Computed values

Task: estimate the DFT (r2SCAN) result for Ta6W2Mo (C2/m).
Answer: dNN(Ta–W) 2.76 Å and dNN(Ta–Mo) 2.78 Å